Computed values

Crystal & Case & Functional & Remark & log10 of the pseudo-first-order rate constant in s⁻¹ at 100 Pa of co-reactant and 200 °C & log10 of the pseudo-first-order rate constant in s⁻¹ at 100 Pa of co-reactant and 300 °C & log10 of the pseudo-first-order rate constant in s⁻¹ at 100 Pa of co-reactant and 400 °C \\
\hline
gas-phase reaction TiCp(OMe)3 + HF → TiF(OMe)3 + CpH & - & transition-state theory on CCSD(T)//PBE0-D3(BJ) & not checked against measurements; the barrier from the reactants' complex may be much higher & -4.3 & -3.1 & -2.2 \\
gas-phase reaction Se(OEt)2 + NH3 → Se(NH2)(OEt) + EtOH & - & transition-state theory on ωB97M-V//PBE0-D3(BJ) & not checked against measurements; the barrier from the reactants' complex may be much higher & -13.4 & -10.6 & -8.7 \\
gas-phase reaction B(NEt2)3 + NH3 → B(NH2)(NEt2)2 + HNEt2 & - & transition-state theory on ωB97M(2)//PBE0-D3(BJ) & not checked against measurements; the barrier from the reactants' complex may be much higher & -11.9 & -9.3 & -7.5 \\
gas-phase reaction PMe3 + NH3 → PMe2(NH2) + CH4 & - & transition-state theory on PBE0-D3(BJ) & not checked against measurements; the barrier from the reactants' complex may be much higher & -27.2 & -21.9 & -18.1 \\
gas-phase reaction MoBr4 + NH3 → MoBr3(NH2) + HBr & - & transition-state theory on ωB97M-V//PBE0-D3(BJ) & not checked against measurements; the barrier from the reactants' complex may be much higher & -3.7 & -2.4 & -1.5 \\
gas-phase reaction HfMe4 + H2O → HfMe3(OH) + CH4 & - & transition-state theory on PBE0-D3(BJ) & not checked against measurements; a structure keeps a stray imaginary mode; the reactants first form a complex; the barrier from the reactants' complex may be much higher & 3.8 & 3.7 & 3.7 \\
gas-phase reaction In(dmap)3 + H2O → In(OH)(dmap)2 + Hdmap & dmap: 1-dimethylamino-2-propoxo & transition-state theory on r²SCAN-D4//PBE0-D3(BJ) & not checked against measurements; the saddle lies below the separated products; the reactants first form a complex; the barrier from the reactants' complex may be much higher & 4.4 & 4.0 & 3.7 \\
gas-phase reaction NiCp2 + H2O → NiCp(OH) + CpH & - & transition-state theory on ωB97M-V//PBE0-D3(BJ) & not checked against measurements; unsure, as CCSD(T) disagrees; the barrier from the reactants' complex may be much higher & -8.3 & -6.3 & -4.8 \\
gas-phase reaction SiCl4 + NH3 → SiCl3(NH2) + HCl & - & transition-state theory on r²SCAN-D4//PBE0-D3(BJ) & not checked against measurements; the barrier from the reactants' complex may be much higher & -4.5 & -3.2 & -2.3 \\
gas-phase reaction Ge(NMe2)4 + H2S → Ge(NMe2)3(SH) + HNMe2 & - & transition-state theory on r²SCAN-D4//PBE0-D3(BJ) & not checked against measurements; the barrier from the reactants' complex may be much higher & -3.9 & -2.8 & -2.1 \\
gas-phase reaction MoI4 + NH3 → MoI3(NH2) + HI & - & transition-state theory on ωB97M(2)//PBE0-D3(BJ) & not checked against measurements; the barrier from the reactants' complex may be much higher & -6.2 & -4.5 & -3.2 \\
gas-phase reaction Cu(dmap)2 + H2O → Cu(OH)(dmap) + Hdmap & dmap: 1-dimethylamino-2-propoxo & transition-state theory on PBE0-D3(BJ) & not checked against measurements; the saddle lies below the separated products; the barrier from the reactants' complex may be much higher & 0.8 & 1.6 & 1.7 \\